Simulation summary

clean surface of InGaZnO4 in the amorphous phase, surface Ga atom (bonded to 4 O, and to N of the adsorbate; 2.0 Å below the adsorbate-free surface's top heavy atom) beside intact adsorbed In(NMe2)3, coverage 0.86 per nm² by PBEsol ΔSCF on r2SCAN+rVV10 geometries (remark: its lab check passed, but had no case like this; one small patch, and a learned potential made the glass; its calibration, in a metal, may not carry over) -> binding energy E_b of the gallium 2p3/2 level with respect to the vacuum level of the surface without adsorbates (calibrated to one measured line) 1122.92 eV
OH-terminated β-Ga2O3(010) with 5.8 terminal and 5.8 bridging hydroxyls per nm², surface Ga atom (bonded to 6 O; 3.2 Å below the surface's top heavy atom; one of 4 alike) by HSE06 ΔSCF on r2SCAN+rVV10 geometries (remark: its lab check passed, but had no case like this; its calibration, in a metal, may not carry over) -> vacuum-referenced Ga 2p3/2 core-level binding energy calibrated against one experimental peak 1122.67 eV
pristine GaAs(110), surface Ga atom (bonded to 3 As, and to O of the adsorbate; 0.5 Å below the adsorbate-free surface's top heavy atom) beside intact adsorbed EtOH, coverage 0.74 per nm² by r2SCAN ΔSCF on r2SCAN+rVV10 geometries (remark: its lab check passed, but had no case like this; its calibration, in a metal, may not carry over) -> binding energy E_b of the gallium 2p3/2 level with respect to the vacuum level of the surface without adsorbates (calibrated to one measured line) 1122.00 eV
pristine GaN(10-10), surface Ga atom (bonded to 4 N; 0.8 Å below the surface's top heavy atom; one of 6 alike) by HSE06 ΔSCF on r2SCAN+rVV10 geometries (remark: its lab check passed, but had no case like this; its calibration, in a metal, may not carry over) -> vacuum-referenced Ga 2p3/2 core-level binding energy calibrated against one experimental peak 1121.18 eV